Formula, Symmetry, Case, Functional, Remark, Result
MgCd7Se3Te5, Cm, -0.5% uniaxial strain along [010], DFT (PBE), -, energy relative to the unstrained structure 0.109 meV per atom; σ_uniaxial (tensile > 0) -0.195 GPa
low quartz (silica), -, +1.6% biaxial (0001) strain at constant perpendicular cell length, non-SCC DFTB (tight binding), -, energy relative to the unstrained structure 1.445 meV per atom; avg. in-plane stress (+ = tension) 1.165 GPa
trigonal NiCuAl, P3m1, +3.6% biaxial (101̄0) strain at constant perpendicular cell length, PET-OMAD-S (machine-learned potential), -, energy relative to the unstrained structure 29.85 meV per atom; avg. in-plane stress (+ = tension) 9.993 GPa
monoclinic MgZn₃S₄, Pm, uniaxial [010] strain of -2.4%, RPBE, -, energy relative to the unstrained structure 2.901 meV per atom; σ_uniaxial (tensile > 0) -1.736 GPa
orthorhombic Ta₅TiC₆, Cmmm, uniaxial [100] strain of -0.75%, DFT (PBEsol), -, energy relative to the unstrained structure 1.377 meV per atom; σ_uniaxial (tensile > 0) -5.235 GPa
orthorhombic TiWO₅, Pmc2₁, applied [001]–[010] shear of +1.5%, PET-OMat-S (machine-learned potential), -, energy relative to the unstrained structure 0.222 meV per atom; shear stress component 0.278 GPa
hexagonal zinc tin nitride (ZnSnN₂), P6̄m2, uniaxial [11̄00] strain of +1%, DFT (PBEsol), -, energy relative to the unstrained structure 0.500 meV per atom; σ_uniaxial (tensile > 0) 1.304 GPa
monoclinic YLuTa₂O₈, C2, +2.4% biaxial (001) strain at constant perpendicular cell length, MACE-MPA-0 (machine-learned potential), -, energy relative to the unstrained structure 13.82 meV per atom; avg. in-plane stress (+ = tension) 6.821 GPa
orthorhombic Hf₂WVO₈, Cmmm, +1% equibiaxial strain in (100), CHGNet 0.3.0 (machine-learned potential), -, energy relative to the unstrained structure 2.710 meV per atom; avg. in-plane stress (+ = tension) 3.561 GPa
Pb2SSe, P2/m, +1% biaxial strain in the (010) plane, PET-MAD-S 1.6 (machine-learned potential), -, energy relative to the unstrained structure 1.570 meV per atom; avg. in-plane stress (+ = tension) 0.868 GPa
orthorhombic Mg₃PAs, Pmm2, +1.5% equibiaxial strain in (010), DFT (PBEsol), -, energy relative to the unstrained structure 3.243 meV per atom; avg. in-plane stress (+ = tension) 1.504 GPa
orthorhombic Ta₂NbAsO₁₀, Amm2, +3% biaxial (001) strain at constant perpendicular cell length, PET-OMat-S+D3(BJ) (machine-learned potential), -, energy relative to the unstrained structure 17.69 meV per atom; avg. in-plane stress (+ = tension) 5.575 GPa
tetragonal CdMg₄O₅, I4̄m2, +0.8% equibiaxial strain in (001), PET-OMat-S (machine-learned potential), -, energy relative to the unstrained structure 0.517 meV per atom; avg. in-plane stress (+ = tension) 0.777 GPa
Cs4HfSnCl12, R-3m, +3% biaxial strain in the (10-10) plane, PET-OMat-S (machine-learned potential), -, energy relative to the unstrained structure 2.794 meV per atom; avg. in-plane stress (+ = tension) 0.409 GPa
4H-silicon carbide, -, +1.5% equibiaxial strain in (0001), DFT (PBEsol), -, energy relative to the unstrained structure 8.333 meV per atom; avg. in-plane stress (+ = tension) 8.426 GPa
ε-FeSi-type nickel monosilicide, -, "+3% uniaxial deformation along [110], cell otherwise fixed", SevenNet-0 (machine-learned potential), -, energy relative to the unstrained structure 6.330 meV per atom; σ_uniaxial (tensile > 0) 5.657 GPa
Co2Ni3Si10, Immm, "+3% uniaxial strain along [100], other dimensions held", SevenNet-l3i5 (machine-learned potential), -, energy relative to the unstrained structure 7.547 meV per atom; σ_uniaxial (tensile > 0) 5.923 GPa
rhombohedral In₃GaO₆, R3, +1% equibiaxial strain in (0001), PET-OMat-S+D3(BJ) (machine-learned potential), -, energy relative to the unstrained structure 2.475 meV per atom; avg. in-plane stress (+ = tension) 3.229 GPa
rhombohedral In₅PSb₄, R3m, uniaxial [0001] strain of -1.5%, PET-OMAD-S (machine-learned potential), -, energy relative to the unstrained structure 1.715 meV per atom; σ_uniaxial (tensile > 0) -1.088 GPa
trigonal WMoS₂Se₂, P3m1, +3% biaxial (0001) strain at constant perpendicular cell length, CHGNet 0.3.0+D3(BJ) (machine-learned potential), -, energy relative to the unstrained structure 22.82 meV per atom; avg. in-plane stress (+ = tension) 6.007 GPa
CuSnO₂, -, "2D slab, biaxial in-plane strain ε = -1.5%", PET-MAD-S 1.6 (machine-learned potential), -, energy relative to the unstrained structure 5.968 meV per atom; mean in-plane stress (σxx + σyy)/2 (negative in compression) -1.821 N/m
SrSnO3, Imma, "+1.5% biaxial strain in the (001) plane, other dimensions held", PBE+D3(BJ), -, energy relative to the unstrained structure 5.528 meV per atom; avg. in-plane stress (+ = tension) 4.118 GPa
monoclinic In₂GaAlN₄, Pm, applied [001]–[010] shear of +1.8%, DFT (PBE), -, energy relative to the unstrained structure 0.946 meV per atom; shear stress component 1.259 GPa
orthorhombic NaHZnSiO₄, P2₁2₁2₁, +0.75% equibiaxial strain in (100), PET-OMAD-S (machine-learned potential), -, energy relative to the unstrained structure 0.594 meV per atom; avg. in-plane stress (+ = tension) 1.061 GPa
orthorhombic TaWMoP₃, Amm2, "+2.4% uniaxial deformation along [100], cell otherwise fixed", PET-MAD-S 1.6 (machine-learned potential), -, energy relative to the unstrained structure 11.59 meV per atom; σ_uniaxial (tensile > 0) 10.39 GPa
monoclinic GeSi₂N₄, Pm, uniaxial [010] strain of -1.5%, DFT (PBEsol), doubtful, energy relative to the unstrained structure 3.651 meV per atom
delta3-molybdenum mononitride, -, +1.6% equibiaxial strain in (0001), PET-OMat-S (machine-learned potential), -, energy relative to the unstrained structure 8.141 meV per atom; avg. in-plane stress (+ = tension) 7.881 GPa
NdMn2Si2, I4/mmm, +2.25% uniaxial strain along [110], MACE-MPA-0 (machine-learned potential), -, energy relative to the unstrained structure 4.177 meV per atom; σ_uniaxial (tensile > 0) 3.501 GPa
orthorhombic SiGe, Pmma, -1% equibiaxial strain in (010), Tersoff (force field), -, energy relative to the unstrained structure 2.605 meV per atom; avg. in-plane stress (+ = tension) -1.991 GPa
hexagonal lanthanum oxide, -, uniaxial [0001] strain of -2%, SevenNet-l3i5+D3(BJ) (machine-learned potential), -, energy relative to the unstrained structure 1.779 meV per atom; σ_uniaxial (tensile > 0) -1.750 GPa
trigonal TiWCN, P3m1, "-3% uniaxial deformation along [0001], cell otherwise fixed", PET-OMat-S (machine-learned potential), -, energy relative to the unstrained structure 22.83 meV per atom; σ_uniaxial (tensile > 0) -24.29 GPa
rhombohedral Zn₂SnGeO₆, R3, +3% equibiaxial strain in (101̄0), DFT (PBE), -, energy relative to the unstrained structure 17.39 meV per atom; avg. in-plane stress (+ = tension) 8.479 GPa